Relaxed structures from a DFT study of NiCp(NO) adsorbed on Si-terminated NiSi2(111) precovered with 7.8 H per nm²

They can include metastable forms and reference structures, such as a clean host or a free molecule. Learned potentials proposed many of the starting structures, and made any amorphous part.

A slab (C5H14NNi37OSi72), relaxed in rev-vdW-DF2 with the first 54 atoms held:
130
Lattice="11.5344 0 0 -5.7672 9.9891 0 0 0 30" pbc="T T F"
Si 0 2.22 6
Si 3.845 2.22 6
Si 7.69 2.22 6
Si -1.922 5.55 6
Si 1.922 5.55 6
Si 5.767 5.55 6
Si -3.845 8.879 6
Si 0 8.879 6
Si 3.845 8.879 6
Ni 1.922 1.11 6.785
Ni 5.767 1.11 6.785
Ni 9.612 1.11 6.785
Ni 0 4.44 6.785
Ni 3.845 4.44 6.785
Ni 7.69 4.44 6.785
Ni -1.922 7.769 6.785
Ni 1.922 7.769 6.785
Ni 5.767 7.769 6.785
Si 0 0 7.57
Si 3.845 0 7.57
Si 7.69 0 7.57
Si -1.922 3.33 7.57
Si 1.922 3.33 7.57
Si 5.767 3.33 7.57
Si -3.845 6.659 7.57
Si 0 6.659 7.57
Si 3.845 6.659 7.57
Si 1.922 1.11 9.139
Si 5.767 1.11 9.139
Si 9.612 1.11 9.139
Si 0 4.44 9.139
Si 3.845 4.44 9.139
Si 7.69 4.44 9.139
Si -1.922 7.769 9.139
Si 1.922 7.769 9.139
Si 5.767 7.769 9.139
Ni 0 0 9.924
Ni 3.845 0 9.924
Ni 7.69 0 9.924
Ni -1.922 3.33 9.924
Ni 1.922 3.33 9.924
Ni 5.767 3.33 9.924
Ni -3.845 6.659 9.924
Ni 0 6.659 9.924
Ni 3.845 6.659 9.924
Si 0 2.22 10.709
Si 3.845 2.22 10.709
Si 7.69 2.22 10.709
Si -1.922 5.55 10.709
Si 1.922 5.55 10.709
Si 5.767 5.55 10.709
Si -3.845 8.879 10.709
Si 0 8.879 10.709
Si 3.845 8.879 10.709
Si -1.895 3.306 12.28
Si 1.948 3.315 12.271
Si 5.803 3.317 12.258
Si -3.777 6.618 12.299
Si 0.014 6.64 12.32
Si 3.875 6.645 12.285
Si -5.729 9.972 12.279
Si -1.882 9.966 12.278
Si 1.953 9.981 12.283
Ni 0.035 2.208 13.018
Ni 3.888 2.199 13.014
Ni 7.704 2.213 13.049
Ni 1.956 5.52 13.05
Ni 5.813 5.528 13.027
Ni -3.8 8.857 13.04
Ni 3.878 8.871 13.034
Ni 0.043 8.901 13.101
Ni -1.886 5.461 13.185
Si 1.951 1.092 13.781
Si 9.649 1.103 13.782
Si 3.888 4.419 13.775
Si -1.881 7.741 13.77
Si 1.967 7.747 13.789
Si 5.806 7.756 13.764
Si 5.803 1.117 13.884
Si 0.078 4.386 13.917
Si 7.688 4.4 13.916
Si 3.874 2.167 15.335
Si 0.057 2.154 15.415
Si 7.74 2.172 15.428
Si 1.982 5.552 15.449
Si 5.803 5.57 15.386
Si -3.781 8.844 15.47
Si 3.915 8.88 15.457
Si -1.875 5.445 15.638
Si 0.043 8.892 15.553
Ni 1.971 1.075 16.044
Ni 9.663 1.097 16.03
Ni 3.882 4.416 16.029
Ni -1.859 7.7 16.01
Ni 1.989 7.774 16.044
Ni 5.827 7.767 16.018
Ni 5.782 1.159 16.236
Ni 0.136 4.348 16.243
Ni 7.615 4.356 16.261
Si -1.867 3.245 16.948
Si -3.803 6.678 16.877
Si 0.078 6.655 16.885
Si 3.91 6.707 16.887
Si -1.931 9.898 16.901
Si -5.722 9.968 16.906
Si 2.02 9.955 16.914
Si 2.166 3.123 17.02
Si 5.697 3.312 17.035
H 5.792 1.776 17.731
H 0.826 3.925 17.676
H 7.033 4.018 17.757
N 4.341 4.051 17.975
O 3.254 3.089 18.367
H -1.901 3.34 18.45
H -3.76 6.706 18.379
H 0.039 6.702 18.388
H -1.915 9.832 18.401
H 5.795 9.936 18.414
H 1.967 9.957 18.421
Ni 4.186 5.7 18.826
H 3.475 8.313 19.564
C 3.805 7.357 19.968
H 6.051 7.565 19.954
C 5.174 6.973 20.203
H 1.862 6.315 20.439
C 2.948 6.313 20.462
C 5.158 5.676 20.76
C 3.782 5.267 20.912
H 6.028 5.075 21.013
H 3.45 4.298 21.275

A slab (C5H14NNi37OSi72), relaxed in rev-vdW-DF2 with the first 54 atoms held:
130
Lattice="11.5344 0 0 -5.7672 9.9891 0 0 0 30" pbc="T T F"
Si 0 2.22 6
Si 3.845 2.22 6
Si 7.69 2.22 6
Si -1.922 5.55 6
Si 1.922 5.55 6
Si 5.767 5.55 6
Si -3.845 8.879 6
Si 0 8.879 6
Si 3.845 8.879 6
Ni 1.922 1.11 6.785
Ni 5.767 1.11 6.785
Ni 9.612 1.11 6.785
Ni 0 4.44 6.785
Ni 3.845 4.44 6.785
Ni 7.69 4.44 6.785
Ni -1.922 7.769 6.785
Ni 1.922 7.769 6.785
Ni 5.767 7.769 6.785
Si 0 0 7.57
Si 3.845 0 7.57
Si 7.69 0 7.57
Si -1.922 3.33 7.57
Si 1.922 3.33 7.57
Si 5.767 3.33 7.57
Si -3.845 6.659 7.57
Si 0 6.659 7.57
Si 3.845 6.659 7.57
Si 1.922 1.11 9.139
Si 5.767 1.11 9.139
Si 9.612 1.11 9.139
Si 0 4.44 9.139
Si 3.845 4.44 9.139
Si 7.69 4.44 9.139
Si -1.922 7.769 9.139
Si 1.922 7.769 9.139
Si 5.767 7.769 9.139
Ni 0 0 9.924
Ni 3.845 0 9.924
Ni 7.69 0 9.924
Ni -1.922 3.33 9.924
Ni 1.922 3.33 9.924
Ni 5.767 3.33 9.924
Ni -3.845 6.659 9.924
Ni 0 6.659 9.924
Ni 3.845 6.659 9.924
Si 0 2.22 10.709
Si 3.845 2.22 10.709
Si 7.69 2.22 10.709
Si -1.922 5.55 10.709
Si 1.922 5.55 10.709
Si 5.767 5.55 10.709
Si -3.845 8.879 10.709
Si 0 8.879 10.709
Si 3.845 8.879 10.709
Si -1.893 3.308 12.284
Si 1.947 3.319 12.266
Si 5.797 3.311 12.27
Si -3.775 6.636 12.309
Si 0.025 6.648 12.311
Si 3.876 6.647 12.281
Si -5.73 9.975 12.277
Si -1.889 9.968 12.277
Si 1.95 9.976 12.278
Ni 0.042 2.207 13.027
Ni 3.867 2.192 13.031
Ni 7.705 2.202 13.029
Ni 5.811 5.532 13.007
Ni 3.879 8.872 13.034
Ni 1.96 5.523 13.053
Ni -3.808 8.884 13.08
Ni 0.039 8.899 13.095
Ni -1.862 5.475 13.153
Si 9.64 1.107 13.774
Si 3.891 4.418 13.771
Si -1.879 7.744 13.774
Si 5.8 7.748 13.757
Si 1.962 7.751 13.788
Si 1.947 1.106 13.857
Si 5.797 1.119 13.879
Si 0.083 4.39 13.918
Si 7.703 4.404 13.866
Si 0.029 2.173 15.398
Si 3.878 2.187 15.361
Si 7.733 2.182 15.424
Si 1.99 5.567 15.446
Si 5.823 5.556 15.376
Si 3.896 8.871 15.444
Si -3.783 8.838 15.508
Si 0.046 8.893 15.54
Si -1.852 5.441 15.622
Ni 9.653 1.096 16.021
Ni 3.904 4.425 16.017
Ni -1.854 7.691 16.012
Ni 5.818 7.746 16.01
Ni 1.978 7.786 16.045
Ni 1.941 1.087 16.176
Ni 5.767 1.168 16.216
Ni 7.659 4.373 16.161
Ni 0.16 4.332 16.252
Si -3.804 6.63 16.873
Si 0.077 6.65 16.89
Si 3.892 6.702 16.878
Si -1.89 9.874 16.892
Si 5.745 9.922 16.883
Si 2 9.976 16.908
Si 9.624 3.255 16.96
Si 2.194 3.198 17.065
Si 5.825 3.415 17.121
H 1.73 1.619 17.643
H 5.741 1.832 17.698
H 0.829 3.917 17.705
N 4.396 4.143 17.957
H 7.727 0.006 18.414
O 3.306 3.194 18.38
H -3.798 6.729 18.372
H 0.05 6.686 18.394
H -1.913 9.844 18.392
H 5.742 9.873 18.388
H -1.864 3.311 18.464
Ni 4.26 5.784 18.837
H 3.334 8.317 19.605
H 5.981 7.813 19.899
C 3.767 7.398 19.997
C 5.174 7.142 20.18
H 1.95 6.175 20.532
C 3.031 6.278 20.515
C 5.303 5.851 20.734
C 3.979 5.313 20.927
H 6.235 5.336 20.953
H 3.752 4.315 21.294

A slab (C5H14NNi37OSi72), relaxed in rev-vdW-DF2 with the first 54 atoms held:
130
Lattice="11.5344 0 0 -5.7672 9.9891 0 0 0 30" pbc="T T F"
Si 0 2.22 6
Si 3.845 2.22 6
Si 7.69 2.22 6
Si -1.922 5.55 6
Si 1.922 5.55 6
Si 5.767 5.55 6
Si -3.845 8.879 6
Si 0 8.879 6
Si 3.845 8.879 6
Ni 1.922 1.11 6.785
Ni 5.767 1.11 6.785
Ni 9.612 1.11 6.785
Ni 0 4.44 6.785
Ni 3.845 4.44 6.785
Ni 7.69 4.44 6.785
Ni -1.922 7.769 6.785
Ni 1.922 7.769 6.785
Ni 5.767 7.769 6.785
Si 0 0 7.57
Si 3.845 0 7.57
Si 7.69 0 7.57
Si -1.922 3.33 7.57
Si 1.922 3.33 7.57
Si 5.767 3.33 7.57
Si -3.845 6.659 7.57
Si 0 6.659 7.57
Si 3.845 6.659 7.57
Si 1.922 1.11 9.139
Si 5.767 1.11 9.139
Si 9.612 1.11 9.139
Si 0 4.44 9.139
Si 3.845 4.44 9.139
Si 7.69 4.44 9.139
Si -1.922 7.769 9.139
Si 1.922 7.769 9.139
Si 5.767 7.769 9.139
Ni 0 0 9.924
Ni 3.845 0 9.924
Ni 7.69 0 9.924
Ni -1.922 3.33 9.924
Ni 1.922 3.33 9.924
Ni 5.767 3.33 9.924
Ni -3.845 6.659 9.924
Ni 0 6.659 9.924
Ni 3.845 6.659 9.924
Si 0 2.22 10.709
Si 3.845 2.22 10.709
Si 7.69 2.22 10.709
Si -1.922 5.55 10.709
Si 1.922 5.55 10.709
Si 5.767 5.55 10.709
Si -3.845 8.879 10.709
Si 0 8.879 10.709
Si 3.845 8.879 10.709
Si -1.884 3.31 12.299
Si 1.959 3.31 12.282
Si 5.789 3.312 12.277
Si 0.012 6.624 12.294
Si 3.884 6.645 12.286
Si -3.803 6.655 12.297
Si -5.722 9.977 12.282
Si -1.889 9.961 12.266
Si 1.958 9.968 12.282
Ni 3.871 2.17 13.028
Ni 7.702 2.206 13.048
Ni 1.964 5.536 13.018
Ni 5.811 5.528 13.025
Ni 0.041 8.852 13.014
Ni 3.889 8.864 13.046
Ni 0.067 2.193 13.071
Ni -1.917 5.513 13.127
Ni -3.802 8.893 13.064
Si 9.655 1.103 13.734
Si 5.801 1.072 13.821
Si 0.065 4.417 13.782
Si 3.875 4.413 13.786
Si 1.964 7.734 13.784
Si 5.818 7.749 13.782
Si -1.884 7.767 13.823
Si 1.964 1.107 13.946
Si 7.688 4.408 13.894
Si 3.915 2.169 15.368
Si 7.757 2.171 15.443
Si 5.79 5.552 15.431
Si 0.101 8.83 15.395
Si 1.97 5.49 15.504
Si 3.935 8.847 15.479
Si -3.779 8.913 15.485
Si 0.15 2.247 15.571
Si -1.948 5.578 15.574
Ni 9.701 1.1 15.951
Ni 3.909 4.396 16.027
Ni -0.03 4.495 16.003
Ni 2.011 7.746 16.023
Ni 5.86 7.752 16.032
Ni 5.855 1.069 16.116
Ni -1.841 7.834 16.086
Ni 7.652 4.38 16.215
Ni 2.055 1.14 16.306
Si -1.838 3.287 16.832
Si 2.064 9.949 16.841
Si 3.906 6.628 16.899
Si -3.778 6.689 16.906
Si 0.086 6.668 16.876
Si -5.739 9.981 16.875
Si 5.694 3.28 16.992
Si -1.824 9.948 16.997
Si 2.635 3.169 17.513
H 5.454 0.654 17.572
H 7.113 4.031 17.67
H 7.904 0.056 18.341
H -1.792 3.261 18.335
H 1.454 3.733 18.253
H 5.473 9.985 18.338
H -3.718 6.6 18.406
H 0.065 6.589 18.381
H 3.956 6.624 18.405
O 5.166 2.958 18.603
Ni 3.036 0.941 18.809
N 3.783 2.72 18.787
H -4.426 8.602 19.184
H -1.773 8.333 19.616
C -3.796 9.313 19.712
C -2.389 9.167 19.946
C 1.532 0.523 20.353
H 0.517 0.913 20.353
C 3.81 0.31 20.69
C 2.66 1.13 20.948
H 4.83 0.533 20.99
H 2.679 2.098 21.441

A slab (C5H14NNi37OSi72), relaxed in rev-vdW-DF2 with the first 54 atoms held:
130
Lattice="11.5344 0 0 -5.7672 9.9891 0 0 0 30" pbc="T T F"
Si 0 2.22 6
Si 3.845 2.22 6
Si 7.69 2.22 6
Si -1.922 5.55 6
Si 1.922 5.55 6
Si 5.767 5.55 6
Si -3.845 8.879 6
Si 0 8.879 6
Si 3.845 8.879 6
Ni 1.922 1.11 6.785
Ni 5.767 1.11 6.785
Ni 9.612 1.11 6.785
Ni 0 4.44 6.785
Ni 3.845 4.44 6.785
Ni 7.69 4.44 6.785
Ni -1.922 7.769 6.785
Ni 1.922 7.769 6.785
Ni 5.767 7.769 6.785
Si 0 0 7.57
Si 3.845 0 7.57
Si 7.69 0 7.57
Si -1.922 3.33 7.57
Si 1.922 3.33 7.57
Si 5.767 3.33 7.57
Si -3.845 6.659 7.57
Si 0 6.659 7.57
Si 3.845 6.659 7.57
Si 1.922 1.11 9.139
Si 5.767 1.11 9.139
Si 9.612 1.11 9.139
Si 0 4.44 9.139
Si 3.845 4.44 9.139
Si 7.69 4.44 9.139
Si -1.922 7.769 9.139
Si 1.922 7.769 9.139
Si 5.767 7.769 9.139
Ni 0 0 9.924
Ni 3.845 0 9.924
Ni 7.69 0 9.924
Ni -1.922 3.33 9.924
Ni 1.922 3.33 9.924
Ni 5.767 3.33 9.924
Ni -3.845 6.659 9.924
Ni 0 6.659 9.924
Ni 3.845 6.659 9.924
Si 0 2.22 10.709
Si 3.845 2.22 10.709
Si 7.69 2.22 10.709
Si -1.922 5.55 10.709
Si 1.922 5.55 10.709
Si 5.767 5.55 10.709
Si -3.845 8.879 10.709
Si 0 8.879 10.709
Si 3.845 8.879 10.709
Si -1.899 3.307 12.294
Si 1.947 3.302 12.28
Si 5.81 3.308 12.293
Si -3.807 6.644 12.28
Si 0.046 6.624 12.295
Si 3.875 6.644 12.282
Si -5.729 9.965 12.274
Si -1.881 9.98 12.269
Si 1.949 9.961 12.281
Ni 0.023 2.18 13.03
Ni 3.874 2.21 13.033
Ni 5.792 5.547 13.042
Ni 0.025 8.849 13.035
Ni -3.786 8.867 13.03
Ni 3.881 8.867 13.033
Ni 7.729 2.161 13.097
Ni -1.888 5.537 13.066
Ni 1.984 5.505 13.083
Si 1.957 1.093 13.826
Si 5.777 1.073 13.827
Si 0.037 4.402 13.785
Si 7.713 4.413 13.76
Si -1.879 7.75 13.847
Si 1.961 7.749 13.771
Si 5.817 7.772 13.79
Si 9.666 1.072 13.88
Si 3.906 4.403 13.873
Si 0.04 2.192 15.424
Si 3.877 2.188 15.415
Si 5.834 5.549 15.445
Si 0.056 8.835 15.436
Si 3.911 8.834 15.428
Si -3.746 8.871 15.398
Si 7.742 2.13 15.528
Si -1.881 5.519 15.509
Si 1.998 5.491 15.519
Ni 0.047 4.394 16.03
Ni 7.705 4.381 15.998
Ni 1.987 7.731 16.011
Ni 5.857 7.782 16.047
Ni 5.748 1.045 16.106
Ni 1.941 1.104 16.105
Ni 9.698 1.037 16.203
Ni 3.951 4.394 16.183
Ni -1.857 7.744 16.162
Si -1.9 3.326 16.869
Si 0.097 6.593 16.879
Si 7.722 6.593 16.875
Si 3.914 6.684 16.883
Si 1.932 9.917 16.909
Si 5.886 3.246 16.972
Si 1.937 3.315 16.962
Si -5.596 9.905 17.027
Si 3.871 0.018 17.068
H 4.424 4.153 17.626
H -1.814 8.345 17.621
H 10.309 0.706 17.653
H 6.176 3.13 18.448
H 9.51 3.371 18.365
H 7.698 6.517 18.375
H 0.124 6.587 18.385
H 3.95 6.735 18.389
H 1.901 9.944 18.412
Ni 2.195 0.597 18.519
N -4.924 9.408 18.796
C 2.032 3.486 18.904
H 2.484 4.479 19.089
C 2.856 2.337 19.43
H 3.946 2.342 19.414
H -0.142 3.961 19.398
C 0.706 3.301 19.567
O 5.959 8.925 19.705
C 2.057 1.584 20.317
C 0.727 2.201 20.359
H -0.108 1.81 20.938
H 2.423 0.872 21.058

A slab (C5H14NNi37OSi72), relaxed in rev-vdW-DF2 with the first 54 atoms held:
130
Lattice="11.5344 0 0 -5.7672 9.9891 0 0 0 30" pbc="T T F"
Si 0 2.22 6
Si 3.845 2.22 6
Si 7.69 2.22 6
Si -1.922 5.55 6
Si 1.922 5.55 6
Si 5.767 5.55 6
Si -3.845 8.879 6
Si 0 8.879 6
Si 3.845 8.879 6
Ni 1.922 1.11 6.785
Ni 5.767 1.11 6.785
Ni 9.612 1.11 6.785
Ni 0 4.44 6.785
Ni 3.845 4.44 6.785
Ni 7.69 4.44 6.785
Ni -1.922 7.769 6.785
Ni 1.922 7.769 6.785
Ni 5.767 7.769 6.785
Si 0 0 7.57
Si 3.845 0 7.57
Si 7.69 0 7.57
Si -1.922 3.33 7.57
Si 1.922 3.33 7.57
Si 5.767 3.33 7.57
Si -3.845 6.659 7.57
Si 0 6.659 7.57
Si 3.845 6.659 7.57
Si 1.922 1.11 9.139
Si 5.767 1.11 9.139
Si 9.612 1.11 9.139
Si 0 4.44 9.139
Si 3.845 4.44 9.139
Si 7.69 4.44 9.139
Si -1.922 7.769 9.139
Si 1.922 7.769 9.139
Si 5.767 7.769 9.139
Ni 0 0 9.924
Ni 3.845 0 9.924
Ni 7.69 0 9.924
Ni -1.922 3.33 9.924
Ni 1.922 3.33 9.924
Ni 5.767 3.33 9.924
Ni -3.845 6.659 9.924
Ni 0 6.659 9.924
Ni 3.845 6.659 9.924
Si 0 2.22 10.709
Si 3.845 2.22 10.709
Si 7.69 2.22 10.709
Si -1.922 5.55 10.709
Si 1.922 5.55 10.709
Si 5.767 5.55 10.709
Si -3.845 8.879 10.709
Si 0 8.879 10.709
Si 3.845 8.879 10.709
Si -1.893 3.31 12.285
Si 1.952 3.318 12.27
Si 5.809 3.319 12.264
Si -3.777 6.626 12.301
Si 0.023 6.644 12.315
Si 3.874 6.65 12.281
Si -5.727 9.972 12.283
Si -1.88 9.968 12.277
Si 1.938 9.968 12.293
Ni 0.037 2.211 13.021
Ni 3.891 2.203 13.007
Ni 7.71 2.204 13.034
Ni 5.807 5.537 13.013
Ni -3.791 8.859 13.04
Ni 3.879 8.873 13.039
Ni -1.869 5.486 13.149
Ni 1.961 5.521 13.053
Ni 0.012 8.877 13.138
Si 1.96 1.098 13.777
Si 9.648 1.107 13.782
Si 3.892 4.419 13.777
Si 1.966 7.746 13.789
Si 5.812 7.755 13.771
Si 5.803 1.114 13.874
Si 0.078 4.394 13.91
Si 7.699 4.41 13.871
Si -1.898 7.728 13.877
Si 3.906 2.197 15.331
Si 0.064 2.164 15.42
Si 7.758 2.195 15.432
Si 5.808 5.566 15.381
Si -3.796 8.86 15.437
Si 1.996 5.543 15.452
Si 3.916 8.882 15.468
Si -1.865 5.438 15.582
Si 0.027 8.887 15.574
Ni 1.99 1.084 16.036
Ni 9.677 1.103 16.032
Ni 3.895 4.418 16.034
Ni 1.987 7.775 16.04
Ni 5.847 7.773 16.029
Ni 5.793 1.173 16.209
Ni 0.126 4.355 16.234
Ni 7.661 4.397 16.171
Ni -1.913 7.689 16.181
Si 0.108 6.638 16.897
Si 3.923 6.706 16.885
Si -5.712 9.982 16.892
Si -1.913 9.967 16.901
Si 2.019 9.976 16.89
Si 2.192 3.121 17.031
Si 9.637 3.26 16.958
Si 7.658 6.617 16.982
Si 5.814 3.396 17.105
H -2.332 7.525 17.642
H 5.775 1.811 17.695
H 0.841 3.9 17.663
N 4.365 4.065 17.966
O 3.288 3.086 18.371
H 0.105 6.671 18.4
H -1.864 9.943 18.4
H -5.691 9.96 18.4
H 1.97 9.964 18.397
H -1.898 3.341 18.462
H 7.441 6.534 18.468
Ni 4.139 5.694 18.832
H 2.87 8.071 19.633
H 5.566 7.923 19.877
C 3.424 7.218 20.018
C 4.861 7.147 20.167
C 2.858 6.01 20.533
H 1.802 5.759 20.564
C 5.173 5.884 20.718
C 3.936 5.175 20.919
H 6.168 5.5 20.925
H 3.847 4.152 21.278

A slab (C5H14NNi37OSi72), relaxed in rev-vdW-DF2 with the first 54 atoms held:
130
Lattice="11.5344 0 0 -5.7672 9.9891 0 0 0 30" pbc="T T F"
Si 0 2.22 6
Si 3.845 2.22 6
Si 7.69 2.22 6
Si -1.922 5.55 6
Si 1.922 5.55 6
Si 5.767 5.55 6
Si -3.845 8.879 6
Si 0 8.879 6
Si 3.845 8.879 6
Ni 1.922 1.11 6.785
Ni 5.767 1.11 6.785
Ni 9.612 1.11 6.785
Ni 0 4.44 6.785
Ni 3.845 4.44 6.785
Ni 7.69 4.44 6.785
Ni -1.922 7.769 6.785
Ni 1.922 7.769 6.785
Ni 5.767 7.769 6.785
Si 0 0 7.57
Si 3.845 0 7.57
Si 7.69 0 7.57
Si -1.922 3.33 7.57
Si 1.922 3.33 7.57
Si 5.767 3.33 7.57
Si -3.845 6.659 7.57
Si 0 6.659 7.57
Si 3.845 6.659 7.57
Si 1.922 1.11 9.139
Si 5.767 1.11 9.139
Si 9.612 1.11 9.139
Si 0 4.44 9.139
Si 3.845 4.44 9.139
Si 7.69 4.44 9.139
Si -1.922 7.769 9.139
Si 1.922 7.769 9.139
Si 5.767 7.769 9.139
Ni 0 0 9.924
Ni 3.845 0 9.924
Ni 7.69 0 9.924
Ni -1.922 3.33 9.924
Ni 1.922 3.33 9.924
Ni 5.767 3.33 9.924
Ni -3.845 6.659 9.924
Ni 0 6.659 9.924
Ni 3.845 6.659 9.924
Si 0 2.22 10.709
Si 3.845 2.22 10.709
Si 7.69 2.22 10.709
Si -1.922 5.55 10.709
Si 1.922 5.55 10.709
Si 5.767 5.55 10.709
Si -3.845 8.879 10.709
Si 0 8.879 10.709
Si 3.845 8.879 10.709
Si -1.897 3.315 12.293
Si 1.947 3.315 12.292
Si 5.793 3.315 12.291
Si -3.818 6.645 12.293
Si 0.026 6.645 12.293
Si 3.87 6.646 12.293
Si -5.742 9.974 12.293
Si -1.897 9.973 12.293
Si 1.948 9.974 12.293
Ni 0.027 2.204 13.038
Ni 3.872 2.203 13.034
Ni 7.717 2.204 13.037
Ni -1.894 5.534 13.037
Ni 1.949 5.535 13.038
Ni 5.795 5.535 13.035
Ni -3.817 8.862 13.038
Ni 0.028 8.863 13.038
Ni 3.872 8.864 13.038
Si 1.952 1.093 13.786
Si 5.796 1.093 13.787
Si 9.64 1.094 13.79
Si 0.028 4.423 13.793
Si 3.874 4.423 13.78
Si 7.719 4.424 13.787
Si -1.893 7.752 13.793
Si 1.951 7.753 13.795
Si 5.796 7.753 13.791
Si 0.043 2.195 15.504
Si 3.887 2.193 15.499
Si 7.732 2.197 15.502
Si -1.878 5.524 15.506
Si 1.965 5.525 15.504
Si 5.81 5.525 15.499
Si -3.801 8.852 15.503
Si 0.044 8.852 15.506
Si 3.889 8.856 15.503
Ni 1.966 1.084 16.026
Ni 5.808 1.085 16.027
Ni 9.653 1.087 16.031
Ni 0.043 4.415 16.035
Ni 3.889 4.412 16.017
Ni 7.731 4.418 16.028
Ni -1.879 7.743 16.035
Ni 1.967 7.746 16.039
Ni 5.809 7.743 16.034
Si -1.882 3.305 16.896
Si 1.97 3.304 16.89
Si 5.809 3.305 16.889
Si -3.802 6.634 16.897
Si 0.045 6.633 16.903
Si 3.889 6.626 16.886
Si -5.721 9.966 16.884
Si -1.88 9.964 16.895
Si 1.963 9.969 16.892
H 0.032 -0.001 18.389
H 7.701 0.015 18.396
H 1.985 3.315 18.391
H 5.791 3.319 18.393
H 9.615 3.319 18.397
H -3.814 6.638 18.404
H 0.031 6.64 18.408
H 3.877 6.579 18.388
H -1.897 9.978 18.399
H 3.211 8.531 19.746
H 5.803 7.755 19.854
O 0.085 2.827 20.373
C 3.86 8.589 20.616
N -0.239 1.74 20.663
C 5.227 8.179 20.675
Ni 10.844 0.251 21.087
C 3.5 9.112 21.895
C 5.713 8.45 21.99
H 2.531 9.523 22.166
H 6.723 8.269 22.347
C 4.645 9.026 22.745
H 4.7 9.362 23.777

A slab (H9Ni36Si72), relaxed in rev-vdW-DF2 with the first 54 atoms held:
117
Lattice="11.5344 0 0 -5.7672 9.9891 0 0 0 30" pbc="T T F"
Si 0 2.22 6
Si 3.845 2.22 6
Si 7.69 2.22 6
Si -1.922 5.55 6
Si 1.922 5.55 6
Si 5.767 5.55 6
Si -3.845 8.879 6
Si 0 8.879 6
Si 3.845 8.879 6
Ni 1.922 1.11 6.785
Ni 5.767 1.11 6.785
Ni 9.612 1.11 6.785
Ni 0 4.44 6.785
Ni 3.845 4.44 6.785
Ni 7.69 4.44 6.785
Ni -1.922 7.769 6.785
Ni 1.922 7.769 6.785
Ni 5.767 7.769 6.785
Si 0 0 7.57
Si 3.845 0 7.57
Si 7.69 0 7.57
Si -1.922 3.33 7.57
Si 1.922 3.33 7.57
Si 5.767 3.33 7.57
Si -3.845 6.659 7.57
Si 0 6.659 7.57
Si 3.845 6.659 7.57
Si 1.922 1.11 9.139
Si 5.767 1.11 9.139
Si 9.612 1.11 9.139
Si 0 4.44 9.139
Si 3.845 4.44 9.139
Si 7.69 4.44 9.139
Si -1.922 7.769 9.139
Si 1.922 7.769 9.139
Si 5.767 7.769 9.139
Ni 0 0 9.924
Ni 3.845 0 9.924
Ni 7.69 0 9.924
Ni -1.922 3.33 9.924
Ni 1.922 3.33 9.924
Ni 5.767 3.33 9.924
Ni -3.845 6.659 9.924
Ni 0 6.659 9.924
Ni 3.845 6.659 9.924
Si 0 2.22 10.709
Si 3.845 2.22 10.709
Si 7.69 2.22 10.709
Si -1.922 5.55 10.709
Si 1.922 5.55 10.709
Si 5.767 5.55 10.709
Si -3.845 8.879 10.709
Si 0 8.879 10.709
Si 3.845 8.879 10.709
Si -1.892 3.302 12.287
Si 1.962 3.312 12.268
Si 5.8 3.319 12.268
Si -3.808 6.644 12.304
Si 0.027 6.641 12.296
Si 3.872 6.644 12.266
Si -5.736 9.975 12.279
Si -1.886 9.968 12.284
Si 1.952 9.971 12.277
Ni 3.889 2.198 13.048
Ni 7.709 2.198 13.039
Ni 1.957 5.522 13.042
Ni 5.787 5.534 13.028
Ni 3.878 8.858 13.023
Ni 0.049 2.208 13.055
Ni -1.881 5.493 13.099
Ni -3.82 8.888 13.089
Ni 0.043 8.872 13.087
Si -1.891 7.743 13.75
Si 1.962 1.113 13.85
Si 5.815 1.096 13.848
Si 9.644 1.085 13.796
Si 3.882 4.417 13.841
Si 7.7 4.409 13.823
Si 1.974 7.75 13.808
Si 5.79 7.752 13.811
Si 0.056 4.41 13.862
Si 0.043 2.182 15.437
Si 3.942 2.193 15.396
Si 7.731 2.191 15.437
Si 2.007 5.545 15.407
Si 5.79 5.559 15.411
Si 3.894 8.854 15.435
Si -3.813 8.862 15.534
Si 0.084 8.855 15.525
Si -1.876 5.483 15.552
Ni 9.657 1.09 16.039
Ni -1.872 7.725 15.981
Ni 7.689 4.396 16.092
Ni 2.005 7.726 16.075
Ni 5.799 7.746 16.081
Ni 1.98 1.125 16.167
Ni 5.83 1.086 16.169
Ni 0.09 4.384 16.183
Ni 3.901 4.387 16.163
Si 2.041 3.342 16.885
Si 9.612 3.267 16.923
Si 5.833 3.376 16.947
Si -3.799 6.633 16.882
Si 0.046 6.668 16.869
Si 3.907 6.654 16.942
Si -1.865 9.89 16.862
Si 2.034 9.935 16.93
Si 5.765 9.947 16.921
H 5.803 1.859 17.641
H 2.023 1.9 17.667
H 0.768 4.029 17.68
H -1.873 3.395 18.421
H -3.675 6.723 18.378
H -0.047 6.714 18.369
H -1.887 9.846 18.363
H 1.926 9.92 18.431
H -5.638 9.984 18.419
